When P/Rh(100) (single adatom) is calculated with transition-state theory on PBEsol with r2SCAN+rVV10's prefactor (remark: the same calculation in r2SCAN+rVV10 missed its lab check on barriers), the per-path rate constant for hopping in the lowest-barrier direction at 25 °C is 1e-12 s⁻¹, the per-path rate constant for hopping in the lowest-barrier direction at 100 °C is 9.6e-08 s⁻¹, the per-path rate constant for hopping in the lowest-barrier direction at 250 °C is 0.045 s⁻¹ and the per-path rate constant for hopping in the lowest-barrier direction at 400 °C is 64 s⁻¹. We ran transition-state theory on PBEsol on a single W adatom on Cu(111) with Cr in a quarter of its top layer (remark: not checked against measurements; a lower route may have been missed; functionals disagree on its spin; the added element's arrangement is assumed) and found that its per-path rate constant for hopping in the lowest-barrier direction at 25 °C is 2.9e-09 s⁻¹, its per-path rate constant for hopping in the lowest-barrier direction at 100 °C is 4.2e-05 s⁻¹, its per-path rate constant for hopping in the lowest-barrier direction at 250 °C is 2.4 s⁻¹ and its per-path rate constant for hopping in the lowest-barrier direction at 400 °C is 1000 s⁻¹. We ran transition-state theory on PBEsol on a single F adatom on W(100) (remark: the same calculation in r2SCAN+rVV10 missed its lab check on barriers; the prefactor is assumed, and may be tenfold off) and found that its per-path rate constant for hopping in the lowest-barrier direction at 25 °C is 3.6e+10 s⁻¹ and its per-path rate constant for hopping in the lowest-barrier direction at 100 °C is 1.3e+11 s⁻¹. We ran transition-state theory on PBEsol with r2SCAN+rVV10's prefactor on a single Au adatom on Zn(0001) (remark: the same calculation in r2SCAN+rVV10 missed its lab check on barriers) and found that its per-path rate constant for hopping in the lowest-barrier direction at 25 °C is 2.4e+10 s⁻¹ and its per-path rate constant for hopping in the lowest-barrier direction at 100 °C is 5.3e+10 s⁻¹. We ran transition-state theory on PBEsol with r2SCAN+rVV10's prefactor on Zn/H/Ge(100)-(2×1) (single Zn adatom, one H per dimer atom) (remark: the same calculation in r2SCAN+rVV10 missed its lab check on barriers) and found that its per-path rate constant for hopping in the lowest-barrier direction at 25 °C is 2.6e+08 s⁻¹, its per-path rate constant for hopping in the lowest-barrier direction at 100 °C is 1.6e+09 s⁻¹, its per-path rate constant for hopping in the lowest-barrier direction at 250 °C is 1.3e+10 s⁻¹ and its per-path rate constant for hopping in the lowest-barrier direction at 400 °C is 4.3e+10 s⁻¹. We ran transition-state theory on HSE06//r2SCAN+rVV10 with r2SCAN+rVV10's prefactor on a single Ru adatom on monolayer MoTe2 (remark: the same calculation in r2SCAN+rVV10 missed its lab check on barriers; the adatom is metastable, as it's lower once it enters or rearranges the surface; the program warned about an electronic state) and found that its per-path rate constant for hopping in the lowest-barrier direction at 25 °C is 0.22 s⁻¹, its per-path rate constant for hopping in the lowest-barrier direction at 100 °C is 110 s⁻¹, its per-path rate constant for hopping in the lowest-barrier direction at 250 °C is 140000 s⁻¹ and its per-path rate constant for hopping in the lowest-barrier direction at 400 °C is 7e+06 s⁻¹. We ran transition-state theory on r2SCAN+rVV10 on a single Ta adatom on 1.5% biaxially tensile-strained Ru(0001) (remark: not checked against measurements) and found that its per-path rate constant for hopping in the lowest-barrier direction at 25 °C is 1600 s⁻¹, its per-path rate constant for hopping in the lowest-barrier direction at 100 °C is 110000 s⁻¹, its per-path rate constant for hopping in the lowest-barrier direction at 250 °C is 1.3e+07 s⁻¹ and its per-path rate constant for hopping in the lowest-barrier direction at 400 °C is 1.9e+08 s⁻¹. We ran transition-state theory on r2SCAN+rVV10 on W/Os(0001) (single adatom) (remark: this method missed its lab check on barriers) and found that its per-path rate constant for hopping in the lowest-barrier direction at 25 °C is 2.9 s⁻¹, its per-path rate constant for hopping in the lowest-barrier direction at 100 °C is 730 s⁻¹, its per-path rate constant for hopping in the lowest-barrier direction at 250 °C is 400000 s⁻¹ and its per-path rate constant for hopping in the lowest-barrier direction at 400 °C is 1.3e+07 s⁻¹. When a single In adatom on Si(111), with one Cl on each top Si atom is calculated with transition-state theory on r2SCAN+rVV10 (remark: this method missed its lab check on barriers; may depend on the cell and k-mesh; only a scale, as the barrier is under 3 kT), the per-path rate constant for hopping in the lowest-barrier direction at 250 °C is 8.3e+10 s⁻¹ and the per-path rate constant for hopping in the lowest-barrier direction at 400 °C is 1.5e+11 s⁻¹. When a single Cr atom adsorbed on the bare (-111) surface of monoclinic ZrO2 is calculated with transition-state theory on r2SCAN+rVV10 (remark: this method missed its lab check on barriers; assumes that the spin changes freely along the path), the per-path rate constant for hopping in the lowest-barrier direction at 25 °C is 140 s⁻¹, the per-path rate constant for hopping in the lowest-barrier direction at 100 °C is 28000 s⁻¹, the per-path rate constant for hopping in the lowest-barrier direction at 250 °C is 1.2e+07 s⁻¹ and the per-path rate constant for hopping in the lowest-barrier direction at 400 °C is 3.5e+08 s⁻¹. When a single Ge adatom on clean TiC(100) is calculated with transition-state theory on rev-vdW-DF2 with r2SCAN+rVV10's prefactor (remark: the same calculation in r2SCAN+rVV10 missed its lab check on barriers), the per-path rate constant for hopping in the lowest-barrier direction at 25 °C is 6.1e+09 s⁻¹, the per-path rate constant for hopping in the lowest-barrier direction at 100 °C is 1.8e+10 s⁻¹ and the per-path rate constant for hopping in the lowest-barrier direction at 250 °C is 6.2e+10 s⁻¹. We ran transition-state theory on HSE06//r2SCAN+rVV10 with r2SCAN+rVV10's prefactor on one nickel atom adsorbed on a 1T-phase HfSe2 monolayer (remark: the same calculation in r2SCAN+rVV10 missed its lab check on barriers) and found that its per-path rate constant for hopping in the lowest-barrier direction at 25 °C is 0.00041 s⁻¹, its per-path rate constant for hopping in the lowest-barrier direction at 100 °C is 0.65 s⁻¹, its per-path rate constant for hopping in the lowest-barrier direction at 250 °C is 2900 s⁻¹ and its per-path rate constant for hopping in the lowest-barrier direction at 400 °C is 310000 s⁻¹. When a single Al adatom on monolayer WS2 is calculated with transition-state theory on PBEsol with r2SCAN+rVV10's prefactor (remark: the same calculation in r2SCAN+rVV10 missed its lab check on barriers), the per-path rate constant for hopping in the lowest-barrier direction at 25 °C is 9.5e+08 s⁻¹, the per-path rate constant for hopping in the lowest-barrier direction at 100 °C is 5e+09 s⁻¹, the per-path rate constant for hopping in the lowest-barrier direction at 250 °C is 3.3e+10 s⁻¹ and the per-path rate constant for hopping in the lowest-barrier direction at 400 °C is 9.3e+10 s⁻¹. When a single Pt adatom on Al(111) under 1.5% of biaxial compression is calculated with transition-state theory on PBEsol with r2SCAN+rVV10's prefactor (remark: not checked against measurements), the per-path rate constant for hopping in the lowest-barrier direction at 25 °C is 6.6e+10 s⁻¹. We ran transition-state theory on r2SCAN+rVV10 on Bi/Ta(110) (single adatom) (remark: this method missed its lab check on barriers) and found that its per-path rate constant for hopping in the lowest-barrier direction at 25 °C is 720000 s⁻¹, its per-path rate constant for hopping in the lowest-barrier direction at 100 °C is 1.3e+07 s⁻¹, its per-path rate constant for hopping in the lowest-barrier direction at 250 °C is 3.5e+08 s⁻¹ and its per-path rate constant for hopping in the lowest-barrier direction at 400 °C is 2.1e+09 s⁻¹. We ran transition-state theory on r2SCAN+rVV10 with PBEsol's prefactor on a single Cu adatom on the V(110) surface (remark: this method missed its lab check on barriers; the slab's magnetism may be an artefact) and found that its per-path rate constant for hopping in the lowest-barrier direction at 25 °C is 8.2e+08 s⁻¹, its per-path rate constant for hopping in the lowest-barrier direction at 100 °C is 3.8e+09 s⁻¹, its per-path rate constant for hopping in the lowest-barrier direction at 250 °C is 2.1e+10 s⁻¹ and its per-path rate constant for hopping in the lowest-barrier direction at 400 °C is 5.5e+10 s⁻¹. We ran transition-state theory on rev-vdW-DF2 with r2SCAN+rVV10's prefactor on a single Au adatom on clean InAs(110) (remark: the same calculation in r2SCAN+rVV10 missed its lab check on barriers; the adatom is metastable, as it's lower once it enters or rearranges the surface; only a scale, as the barrier is under 3 kT) and found that its per-path rate constant for hopping in the lowest-barrier direction at 25 °C is 1.2e+11 s⁻¹, its per-path rate constant for hopping in the lowest-barrier direction at 100 °C is 1.9e+11 s⁻¹, its per-path rate constant for hopping in the lowest-barrier direction at 250 °C is 3.2e+11 s⁻¹ and its per-path rate constant for hopping in the lowest-barrier direction at 400 °C is 4.3e+11 s⁻¹. When Ag/Mo(211) (single adatom) is calculated with transition-state theory on r2SCAN+rVV10 (remark: this method missed its lab check on barriers; the slab's magnetism may be an artefact), the per-path rate constant for hopping in the lowest-barrier direction at 25 °C is 2.3e+08 s⁻¹, the per-path rate constant for hopping in the lowest-barrier direction at 100 °C is 1.3e+09 s⁻¹, the per-path rate constant for hopping in the lowest-barrier direction at 250 °C is 8.9e+09 s⁻¹ and the per-path rate constant for hopping in the lowest-barrier direction at 400 °C is 2.6e+10 s⁻¹. When Ge/Mg(0001) (single adatom) is calculated with transition-state theory on PBEsol with r2SCAN+rVV10's prefactor (remark: the same calculation in r2SCAN+rVV10 missed its lab check on barriers; only a scale, as the barrier is under 3 kT), the per-path rate constant for hopping in the lowest-barrier direction at 250 °C is 2.4e+11 s⁻¹ and the per-path rate constant for hopping in the lowest-barrier direction at 400 °C is 4e+11 s⁻¹. We ran transition-state theory on RPBE with rev-vdW-DF2's prefactor on a single Pb_ad on clean W2N(001) (β-Mo2N type, tetragonal) (remark: the same calculation in r2SCAN+rVV10 missed its lab check on barriers; the surface is metastable, as it has a lower form) and found that its per-path rate constant for hopping in the lowest-barrier direction at 25 °C is 0.00062 s⁻¹, its per-path rate constant for hopping in the lowest-barrier direction at 100 °C is 0.84 s⁻¹, its per-path rate constant for hopping in the lowest-barrier direction at 250 °C is 3100 s⁻¹ and its per-path rate constant for hopping in the lowest-barrier direction at 400 °C is 300000 s⁻¹. When one nickel atom adsorbed on a 1T-phase PtSe2 monolayer is calculated with transition-state theory on r2SCAN+rVV10 (remark: this method missed its lab check on barriers), the per-path rate constant for hopping in the lowest-barrier direction at 25 °C is 370000 s⁻¹, the per-path rate constant for hopping in the lowest-barrier direction at 100 °C is 1e+07 s⁻¹, the per-path rate constant for hopping in the lowest-barrier direction at 250 °C is 4.3e+08 s⁻¹ and the per-path rate constant for hopping in the lowest-barrier direction at 400 °C is 3.5e+09 s⁻¹. We ran transition-state theory on r2SCAN+rVV10 with PBEsol's prefactor on Zn/Ti(0001) (single adatom) (remark: this method missed its lab check on barriers; only a scale, as the barrier is under 3 kT) and found that its per-path rate constant for hopping in the lowest-barrier direction at 25 °C is 4.5e+11 s⁻¹, its per-path rate constant for hopping in the lowest-barrier direction at 100 °C is 6.3e+11 s⁻¹, its per-path rate constant for hopping in the lowest-barrier direction at 250 °C is 9.2e+11 s⁻¹ and its per-path rate constant for hopping in the lowest-barrier direction at 400 °C is 1.1e+12 s⁻¹. When a single Zr adatom on clean TaC(100) is calculated with transition-state theory on RPBE with r2SCAN+rVV10's prefactor (remark: the same calculation in r2SCAN+rVV10 missed its lab check on barriers; only a scale, as the barrier is under 3 kT), the per-path rate constant for hopping in the lowest-barrier direction at 250 °C is 1.1e+11 s⁻¹ and the per-path rate constant for hopping in the lowest-barrier direction at 400 °C is 1.8e+11 s⁻¹. When a single Pd_ad on clean NiSi(010) (standard Pnma setting, b shorter than a and c) is calculated with transition-state theory on r2SCAN+rVV10 (remark: this method missed its lab check on barriers; a lower route may have been missed; probably depends on the cell's size; the thin slab distorts; the surface is metastable, as it has a lower form), the per-path rate constant for hopping in the lowest-barrier direction at 25 °C is 600 s⁻¹, the per-path rate constant for hopping in the lowest-barrier direction at 100 °C is 55000 s⁻¹, the per-path rate constant for hopping in the lowest-barrier direction at 250 °C is 9.4e+06 s⁻¹ and the per-path rate constant for hopping in the lowest-barrier direction at 400 °C is 1.6e+08 s⁻¹.